First-principles data

CaPt₂Al in P4/mmm / HSE06 hybrid DFT (remark: doubtful: it includes the strain energy of another functional's geometry) / ΔE_f -1.02 eV atom⁻¹
Ag4Tl4S6TeSe in P1 / MS0 (remark: doubtful: it includes the strain energy of another functional's geometry) / ΔE_f -0.14 eV atom⁻¹
ZnGeO3 in Amm2 / WC / ΔE_f -1.54 eV atom⁻¹
La₂Ag₂AlInGa₄ in Pmm2 / MACE-MPA-0 (machine-learned potential) / ΔE_f -0.48 eV atom⁻¹
MoSn₄C₅ in P3m1 / PET-OMat-S (machine-learned potential) / ΔE_f 0.79 eV atom⁻¹
GaAl₄N₂P₃ in I4̄m2 / PET-OMAD-S (machine-learned potential) / ΔE_f -0.66 eV atom⁻¹
Bi2Sb2STe5 in P2/m / r2SCAN meta-GGA (remark: doubtful: it includes the strain energy of another functional's geometry) / ΔE_f -0.20 eV atom⁻¹
AgAuNiBi in P3m1 / rev-vdW-DF2 / ΔE_f 0.29 eV atom⁻¹
BaTeBr in Immm / PET-OMAD-S (machine-learned potential) / ΔE_f -1.75 eV atom⁻¹
Ba₂PtNiO₆ in Fm3̄m / DFT (PBEsol) / ΔE_f -1.50 eV atom⁻¹
NiIn₂O₄ in Imma / DFT (PBEsol) / ΔE_f -1.33 eV atom⁻¹
LaTiNO₂ in Pmma / MACE-MPA-0 (machine-learned potential) / ΔE_f -2.79 eV atom⁻¹
Cd2Si2SbPAs2 in C2 / r2SCAN meta-GGA / ΔE_f -0.15 eV atom⁻¹
Ba₂PbBi₂ in Ibam / r2SCAN meta-GGA / ΔE_f -0.82 eV atom⁻¹
Sr₂Cr₃O₅ in Cmmm / DFT-LDA (remark: doubtful: it includes the strain energy of another functional's geometry) / ΔE_f -2.21 eV atom⁻¹
Ga₅Al₂P₅Sb₂ in R3m / DFT (PBEsol) / ΔE_f -0.28 eV atom⁻¹
SrAgAs in P6₃/mmc / rSCAN (remark: doubtful: it includes the strain energy of another functional's geometry) / ΔE_f -0.90 eV atom⁻¹
Cd2AlIn3O8 in R-3m / MACE-MPA-0+D3(BJ) (machine-learned potential) / ΔE_f -1.88 eV atom⁻¹
Pt₄In₃Tl in Fmmm / DFT-LDA (remark: doubtful: it includes the strain energy of another functional's geometry) / ΔE_f -0.27 eV atom⁻¹
BaSrCu₂S₂F₂ in P4mm / DFT (PBEsol) / ΔE_f -2.10 eV atom⁻¹
HfAgSi₂ in P4/nmm / SevenNet-l3i5 (machine-learned potential) / ΔE_f -0.29 eV atom⁻¹
In2BiS in P4/mmm / r2SCAN meta-GGA / ΔE_f -0.24 eV atom⁻¹
Ta₂MoPt in P4/mmm / r2SCAN meta-GGA / ΔE_f -0.40 eV atom⁻¹
FeGa₂ in P4/mmm / r2SCAN meta-GGA (remark: not the ground state; doubtful) / ΔE_f -0.03 eV atom⁻¹